Computed values

Task: estimate the DFT-r2SCAN result for CaHN (No. 107).
Answer: mean electronic relative permittivity 4.185, long-wavelength refractive index (mean over directions) 2.046 and birefringence (extraordinary less ordinary index) -0.036

Q: What does DFT-PBEsol give for BeTlAlSe<sub>4</sub> (No. 82) (remark: doubtful)?
A: The mean electronic relative permittivity is 8.950 and the long-wavelength refractive index (mean over directions) is 2.992.

Q: What does DFT-r2SCAN give for Ba<sub>2</sub>Se<sub>3</sub> (No. 2)?
A: The mean electronic relative permittivity is 6.253 and the long-wavelength refractive index (mean over directions) is 2.501.

Task: estimate the DFT-r2SCAN result for LaYSe<sub>4</sub> (No. 12).
Answer: mean electronic relative permittivity 7.273 and long-wavelength refractive index (mean over directions) 2.697

Task: estimate the AK13 result for BaSiP<sub>2</sub>O<sub>8</sub> (No. 12) (-1% [010] uniaxial strain).
Answer: mean electronic relative permittivity 2.607 and long-wavelength refractive index (mean over directions) 1.615

Q: What does DFT-PBEsol give for NaK<sub>2</sub>TlBr<sub>4</sub> (No. 65)?
A: The mean electronic relative permittivity is 3.252 and the long-wavelength refractive index (mean over directions) is 1.803.

Q: What does DFT-PBEsol give for MgCdPtO<sub>4</sub> (No. 74) (remark: doubtful)?
A: The mean electronic relative permittivity is 5.499 and the long-wavelength refractive index (mean over directions) is 2.345.

Q: What does DFT-PBEsol give for BaCdO2 (P3121)?
A: The mean electronic relative permittivity is 4.552 and the long-wavelength refractive index (mean over directions) is 2.134.

Q: What does r²SCAN+D4 give for Ca2Zn2S3Se (Pm)?
A: The mean electronic relative permittivity is 4.766 and the long-wavelength refractive index (mean over directions) is 2.183.

Q: What does DFT-r2SCAN give for CuGaC<sub>4</sub>PN<sub>3</sub> (No. 160)?
A: The mean electronic relative permittivity is 2.873, the long-wavelength refractive index (mean over directions) is 1.695 and the birefringence (extraordinary less ordinary index) is 0.238.

Task: estimate the DFT-r2SCAN result for RbVOCl<sub>4</sub> (No. 5).
Answer: mean electronic relative permittivity 3.235 and long-wavelength refractive index (mean over directions) 1.799

Task: estimate the DFT-PBEsol result for Cd<sub>2</sub>Al<sub>2</sub>SiGeN<sub>6</sub> (No. 1).
Answer: mean electronic relative permittivity 5.624 and long-wavelength refractive index (mean over directions) 2.372

Q: What does DFT-r2SCAN give for rutile MgF2 (P42/mnm)?
A: The mean electronic relative permittivity is 1.951, the long-wavelength refractive index (mean over directions) is 1.397 and the birefringence (extraordinary less ordinary index) is 0.013.
Measurements on MgF2 (P42/mnm) find an electronic permittivity of 1.9 (rutile), a refractive index of 1.384 (middle of the visible) and a size of the birefringence of 0.012 (single crystal, at 589.3 nm).

Q: What does DFT-PBEsol give for Pt<sub>2</sub>AsP<sub>3</sub> (No. 4)?
A: The mean electronic relative permittivity is 20.06 and the long-wavelength refractive index (mean over directions) is 4.479.

Task: estimate the DFT-PBEsol result for half-Heusler ZrNiGe (F-43m) (remark: doubtful).
Answer: mean electronic relative permittivity 20.54, mean lattice thermal conductivity at 300 K 19.89 W/(m K), mean lattice thermal conductivity at 300 K with a single isotope of each element 22.92 W/(m K) and long-wavelength refractive index (mean over directions) 4.532

Q: What does DFT-r2SCAN give for Ca<sub>6</sub>HfSe<sub>7</sub>S (No. 107)?
A: The mean electronic relative permittivity is 5.143, the long-wavelength refractive index (mean over directions) is 2.268 and the birefringence (extraordinary less ordinary index) is -0.002.

Q: What does DFT-PBEsol give for Li2HgSnSSe3 (Cm) (remark: doubtful)?
A: The mean electronic relative permittivity is 7.238 and the long-wavelength refractive index (mean over directions) is 2.690.

Q: What does DFT-r2SCAN give for CsPbSbBr<sub>6</sub> (No. 149)?
A: The mean electronic relative permittivity is 3.391, the long-wavelength refractive index (mean over directions) is 1.841 and the birefringence (extraordinary less ordinary index) is -0.222.

Q: What does DFT-r2SCAN give for Ba<sub>2</sub>SrCaO<sub>8</sub> (No. 71)?
A: The mean electronic relative permittivity is 3.271 and the long-wavelength refractive index (mean over directions) is 1.808.

Q: What does r²SCAN+D4 give for CaCdZn2S4 (Amm2)?
A: The mean electronic relative permittivity is 5.015 and the long-wavelength refractive index (mean over directions) is 2.239.

Task: estimate the DFT-r2SCAN result for Fr<sub>2</sub>AgBiBr<sub>2</sub>Cl<sub>4</sub> (No. 139).
Answer: mean electronic relative permittivity 4.059 and long-wavelength refractive index (mean over directions) 2.015

Q: What does DFT-PBEsol give for brownmillerite Ba<sub>2</sub>In<sub>2</sub>O<sub>5</sub> (ε<sub>biax</sub> = -1% in the (001) plane) (remark: doubtful)?
A: The mean electronic relative permittivity is 4.651 and the long-wavelength refractive index (mean over directions) is 2.157.

Task: estimate the DFT-PBEsol result for MgCdGe<sub>2</sub>P<sub>3</sub>As (No. 1) (+4.5% [010] uniaxial strain) (remark: doubtful).
Answer: mean electronic relative permittivity 12.21 and long-wavelength refractive index (mean over directions) 3.495

Task: estimate the DFT-PBEsol result for MgGeSbAsO<sub>8</sub> (No. 8).
Answer: mean electronic relative permittivity 3.949 and long-wavelength refractive index (mean over directions) 1.987